## splitting of adsorbed CHNH2 into adsorbed CHNH and one hydrogen adatom on the silicon-terminated (210) face of TiSi (axis lengths b < c < a)
harmonic transition-state theory on optB88-vdW//rev-vdW-DF2 results
remark: the same calculation in rev-vdW-DF2 missed its lab check on barriers
log10 of the forward rate constant in s⁻¹ (200 °C): 1.4
log10 of the forward rate constant in s⁻¹ (300 °C): 3.5
log10 of the forward rate constant in s⁻¹ (400 °C): 5.0
log10 of the backward rate constant in s⁻¹ (300 °C, per site at unit coverages): 4.6

## SiH2OC(CF3)(CHC(CF3)(O)) on the (211) surface of rhodium
rev-vdW-DF2 results
remark: some starts fell apart, so it may be short-lived
net Bader charge on the adsorbate: -0.48 e
work function change on adsorption (one adsorbate per 1.78 nm²): 0.33 eV
highest harmonic wavenumber of the adsorbate: 2962 cm-1

## amorphous Si3N4 with 4.3 NH2 and 4.3 NH per nm², reaction CH3O3S* + H* → MeSO3H at a full inhibitor layer of methanesulfonic acid (bound by MeSO3H + NH2* → CH3SO3* + NH3; 3.4 per nm²), 1.16 nm² cell
transition-state theory on rev-vdW-DF2//r2SCAN+rVV10 results
remark: r2SCAN+rVV10 missed its lab check on layers' densities and losses; a lower path may exist; its edge-sharing tetrahedra may be unusually reactive; one patch of a glass that a learned potential made; the slab has a lower form
Arrhenius activation energy of the forward reaction (250 °C): 3.00 eV
log10 of the rate constant of the forward reaction in s⁻¹ (250 °C): -15.3
log10 of the reverse rate constant in s⁻¹ (250 °C): 12.0

## single gas-phase pair of neutral Sc and Os atoms, lowest electronic state found, head-on collision, by centre-of-mass energy
scalar-relativistic PBE0 results
remark: not checked against measurements
distance of closest approach (at 300 eV): 0.842 Å
distance of closest approach (at 1000 eV): 0.624 Å
distance of closest approach (at 3000 eV): 0.4447 Å

## clean Ru(0001) surface, C atom (bonded to 2 H and 2 C; one of 2 alike) of intact adsorbed tricarbonyl(1,3-cyclohexadiene)ruthenium, coverage 0.99 per nm²
r2SCAN+rVV10 results
remark: at best metastable, as a reacted form is lower
shortest bond length C-H: 1.09 Å
longest bond length C-H: 1.10 Å
shortest bond length C-C: 1.51 Å
longest bond length C-C: 1.53 Å
height above the adsorbate-free surface's top heavy atom: 4.8 Å

## γ-TiAl [P4/mmm], (101) top surface, current in that plane and perpendicular to [010], single crystal with fully diffuse surfaces
r2SCAN + a Boltzmann size-effect model results
remark: not checked against measurements; its bulk resistivity comes from a calculation that missed its lab check
square-wire resistivity at 295 K (5 nm wide): 44.0 μΩ cm
square-wire resistivity at 295 K (10 nm wide): 32.2 μΩ cm
square-wire resistivity at 295 K (20 nm wide): 26.2 μΩ cm

## t-ZrO2 (001) slab in vacuum (P42/nmc, 6 cation layers), indexed on a 3.6 × 3.6 × 5.2 Å cell, with 2 × (O replaced by NH) on each face per 26 Å² cell
HSE06 on r2SCAN+rVV10 geometries results
remark: not checked against measurements; sensitive to the arrangement of H; the k-mesh can miss a band edge
ionisation energy (mean of both faces): 5.72 eV
electron affinity (mean of both faces): 1.75 eV
theoretical band gap (counting any surface states): 4.0 eV

## wurtzite GaN with Mg on 16.7% of the cation sites and Zr on 16.7% of the cation sites, (0001) film at +2% biaxial strain, one quasi-random Ga32Mg8Zr8N48 cell
r2SCAN+rVV10 results
remark: not checked against measurements
lattice constant a: 3.352 Å
lattice constant c: 5.110 Å

## clean W(110) surface, reaction [C6H5N]H* + Ta(NMe2)5 → [C6H5N]Ta(NMe2)4* + HNMe2 (Ta(NMe2)5 = pentakis(dimethylamido)tantalum) at a full inhibitor layer of aniline (bound by aniline → C6H6N* + ½ H2; 2.0 per nm²), 1.48 nm² cell, gas at 10 Pa
transition-state theory on optB88-vdW//r2SCAN+rVV10 results
remark: not checked against measurements; an unconfirmed saddle; with estimated vibrations
log10 of the net rate per site in s⁻¹, ignoring competing reactions (150 °C): 0.0
log10 of the net rate per site in s⁻¹, ignoring competing reactions (250 °C): -1.2
log10 of the net rate per site in s⁻¹, ignoring competing reactions (350 °C): -2.0

## gas-phase reaction SiF3Cl → SiF3 + Cl
ωB97M(2)//PBE0-D3(BJ) results
bond dissociation enthalpy at 298 K: 489.2 kJ/mol

## gas-phase DEA reaction ScOBr + e⁻ → ScBr⁻ + O
ωB97M-V//ωB97X-D3(BJ) results
remark: not checked against measurements
thermochemical threshold energy at 0 K: 5.80 eV

## amorphous Al2O3 surface with F at an areal density of 7.2 atoms/nm², Cl atom (bonded to Ta, and to Al of the surface; Cl-Ta 2.72 Å, Cl-surface Al 2.31 Å) of intact adsorbed TaCl5, coverage 0.90 per nm²
r2SCAN+rVV10 results
remark: one small patch, and a learned potential made the glass; the surface is metastable, as it has a lower form; a bond of the surface opens
height above the adsorbate-free surface's top heavy atom: -1.2 Å

## amorphous In-Zn-O with In:Zn = 1:1, O atom (neighbours Zn at 1.94 Å (which has 4 O), In at 2.09 Å (5 O), In at 2.24 Å (6 O), Zn at 2.27 Å (4 O); 1.68 Å from the defect) at an O vacancy (charge +2; the missing O was bonded to 1 In and 3 Zn; nearest metals Zn at 1.9 Å, In at 2.1 Å, Zn at 2.2 Å, Zn at 3.1 Å and Zn at 3.2 Å)
r2SCAN ΔSCF results
remark: not checked against measurements; a learned potential made the glass; without the cell's charged background, about 0.2 eV higher per unit of positive charge
core-level O 1s binding-energy shift (relative to its element's mean in the defect-free film): 0.68 eV

## a free-standing (001) film of 8 cation layers cut from polar orthorhombic (Pca21) HfO2, polar axis c, with 1 × (OH⁻ added on the positive face and H⁺ added on the negative face) per 26 Å² cell
HSE06 on r2SCAN+rVV10 geometries results
remark: not checked against measurements; sensitive to the arrangement of H
vacuum level at the polarization's positive face minus that at its negative face: 0.41 eV

## OH on Mo(110) at an initial Cp coverage of 2.3 nm⁻², 1.75 nm² cell
optB88-vdW//rev-vdW-DF2 results
remark: the same calculation in rev-vdW-DF2 missed its lab check on clean surfaces; the clean surface's cell may differ in width
change in adsorption energy from the clean surface (positive if weaker): 0.11 eV

## stack of two antiparallel HfS2 monolayers slipping from the AbC AcB to the AbC BaC stacking sequence, sites lettered from the bottom, anions in capitals
r2SCAN+rVV10 results
remark: not checked against measurements
change in the electrostatic potential step (vacuum above minus below): -66.0 mV
switchable 2D polarization (half the magnitude of the change in the vertical dipole per area): 0.292 pC/m
interlayer binding energy: 16.27 meV/Å²
sliding barrier: 11.79 meV per unit cell
sliding barrier per area: 1.034 meV/Å²
peak interlayer shear stress: 248 MPa

## gaseous Cu(PMe3), name: (trimethylphosphine)copper
ωB97M-V//ωB97X-D3(BJ) results
Cu 4s share of the extra electron's orbital in the fragmented anion: 97 %
root-mean-square radius of the extra electron's orbital in the fragmented anion: 2.2 Å

## single gas-phase pair of neutral Cl and Tl atoms, lowest electronic state found, relative to the separate atoms
scalar-relativistic PBE0 results
remark: not checked against measurements; lacks spin-orbit coupling, which matters here
interaction energy (1 Å apart): 156.8 eV
interaction energy (1.1 Å apart): 102.3 eV
interaction energy (1.2 Å apart): 67.41 eV
interaction energy (1.3 Å apart): 44.26 eV
interaction energy (1.4 Å apart): 28.53 eV
interaction energy (1.5 Å apart): 17.74 eV

## untwisted double-layer MoS2 with staggered AbA BcB stacking order, at -1% biaxial strain, sites lettered from the bottom, anions in capitals
optB86b-vdW results
remark: not checked against measurements
electrostatic potential step (vacuum above minus below): -54.9 mV
interlayer shear mode of rigid layers: 21.6 cm-1
interlayer breathing mode of rigid layers: 35.8 cm-1
splitting of the top two valence bands at K: 59 meV
mean electrostatic potential at the upper layer's atoms minus the lower's: -53.0 mV

## gas-phase reaction GeFCl2⁻ → GeCl2 + F⁻
ωB97M-V//ωB97X-D3(BJ) results
remark: not checked against measurements
dissociation energy at 0 K: 3.64 eV

## amorphous multicomponent oxide with In, Ga and Zn cations in a mole ratio of 1:1:4, O atom (bonded to 1 In, 1 Ga and 2 Zn; 3.58 Å from the defect) at interstitial H (charge -1; as a hydroxyl; nearest metals Zn at 2.4 Å, Zn at 2.4 Å, Ga at 3.1 Å, In at 3.4 Å and Ga at 3.4 Å)
r²SCAN results
remark: such values missed their lab check; a learned potential made the glass; metals trap two of the electrons, and in HSE06 such forms are almost never as stable as charge +1
quadrupole coupling C_Q of ¹⁷O: -2.63 MHz
field-gradient asymmetry η: 0.62

## amorphous SiO2 film surface with an areal OH density of 4.1/nm², reaction [C6H4N3]* + Ru(tmm)(CO)3 → [C6H4N3]Ru(tmm)(CO)2* + CO (Ru(tmm)(CO)3 = tricarbonyl(trimethylenemethane)ruthenium) at a full inhibitor layer of benzotriazole (bound by benzotriazole + OH* → C6H4N3* + H2O; 2.1 per nm²), less one molecule per cell,, 1.45 nm² cell, gas at 10 Pa
transition-state theory on r2SCAN+rVV10 results
remark: not checked against measurements; a lower path may exist; an unconfirmed saddle; one patch of a glass that a learned potential made; the reference layer relaxed to a lower form; the slab has a lower form; with estimated vibrations
log10 of the net rate per site in s⁻¹, ignoring competing reactions (150 °C): -18.6
log10 of the net rate per site in s⁻¹, ignoring competing reactions (250 °C): -15.2
log10 of the net rate per site in s⁻¹, ignoring competing reactions (350 °C): -12.9

## atomic C on the stepped Ir(211) surface, 1.4 C atoms/nm², most stable site
rev-vdW-DF2 results
largest displacement of a host atom: 0.18 Å
strain energy of the host lattice: 0.43 eV

## antipolar orthorhombic (Pbca) ZrO2 doped with 3.12 cat.% Ca, charge-compensated by oxygen vacancies on 1.56% of the O sites, clamped to the polar phase's (111) plane at +3% biaxial strain, in its own lowest orientation, one quasi-random Zr31CaO63 cell
DFT-LDA results
remark: not checked against measurements
energy relative to the polar Pca21 film: 6.9 meV per formula unit